DFT results

Compound & Symmetry & System & Functional & Remark & Result \\
\hline
ZrS2 & - & sheet, -2% biaxial strain in its plane & GFN1-xTB (tight binding) & - & energy relative to the unstrained structure 6.979 meV atom⁻¹; mean normal membrane stress (tension positive) -1.405 N/m \\
GeSi$_{6}$C$_{7}$ & R3m & +0.5% uniaxial strain along [11-20] & PET-OMAD-S (machine-learned potential) & - & energy relative to the unstrained structure 0.327 meV atom⁻¹; uniaxial tensile stress (negative in compression) 2.041 GPa \\
La5YO9 & P3m1 & +2.4% biaxial strain in the (0001) plane & DFT (PBE) & - & energy relative to the unstrained structure 12.09 meV atom⁻¹; direction-averaged in-plane stress σ$_{ip}$ (positive for tension) 4.918 GPa \\
Cs$_{2}$SnBr$_{2}$I$_{4}$ & Imm2 & -0.8% uniaxial strain along [001] & PET-OMAD-S (machine-learned potential) & - & energy relative to the unstrained structure 0.126 meV atom⁻¹; uniaxial tensile stress (negative in compression) -0.126 GPa \\
24R-SiC & R3m & +0.75% uniaxial strain along [11-20] & PET-OMat-S (machine-learned potential) & - & energy relative to the unstrained structure 0.843 meV atom⁻¹; uniaxial tensile stress (negative in compression) 3.368 GPa \\
HfSnS$_{2}$Se$_{2}$ & P2/m & +3% biaxial strain in the (100) plane, other dimensions held & PBE+D3(BJ) & - & energy relative to the unstrained structure 16.49 meV atom⁻¹; direction-averaged in-plane stress σ$_{ip}$ (positive for tension) 3.602 GPa \\
ZrSiTe & P4/nmm & -1% uniaxial strain along [110] & r²SCAN+rVV10 & doubtful: it relaxed to a cell whose proportions differ from the given one's by over 8% & energy relative to the unstrained structure 1.140 meV atom⁻¹; uniaxial tensile stress (negative in compression) -1.675 GPa \\
SnGeSi$_{14}$ & P$\bar{4}$2m & -1.6% biaxial strain in the (001) plane & PET-OMat-S (machine-learned potential) & - & energy relative to the unstrained structure 5.252 meV atom⁻¹; direction-averaged in-plane stress σ$_{ip}$ (positive for tension) -2.498 GPa \\
MoV$_{3}$O$_{8}$ & C2/m & +1.5% biaxial strain in the (001) plane, other dimensions held & SevenNet-l3i5 (machine-learned potential) & - & energy relative to the unstrained structure 6.743 meV atom⁻¹; direction-averaged in-plane stress σ$_{ip}$ (positive for tension) 6.518 GPa \\
Sc$_{2}$GeSb$_{2}$Se$_{7}$ & P$\bar{3}$m1 & -1.5% biaxial strain in the (0001) plane & rev-vdW-DF2 & - & energy relative to the unstrained structure 3.698 meV atom⁻¹; direction-averaged in-plane stress σ$_{ip}$ (positive for tension) -1.556 GPa \\
GeBiSbSe4 & - & sheet, -1.2% biaxial strain in its plane & DFT-LDA & - & energy relative to the unstrained structure 2.127 meV atom⁻¹; mean normal membrane stress (tension positive) -1.522 N/m \\
Sn4SiGe3 & P3m1 & +3% biaxial strain in the (0001) plane & GFN1-xTB (tight binding) & - & energy relative to the unstrained structure 14.26 meV atom⁻¹; direction-averaged in-plane stress σ$_{ip}$ (positive for tension) 2.594 GPa \\